crystal, space group, system, method, electron work function [eV]
Ti₂NiAl₃, -, "(10-10) film, ca. 9 Å thick, in the ordered crystal's own setting, outermost Al sites occupied by Si", PBEsol, 4.1
(110) Zr₂Pd₂AlSb surface, I4̄2d, thickness t = 8.8 Å, PBEsol, 3.9